Simulation summary

According to VASP (PBE), InP on +0.25%-strained GaInAs2 (cation first, with Si–Si pairs) (remark: positive if it keeps its carrier in the second material) has a valence band offset of 0.872 eV.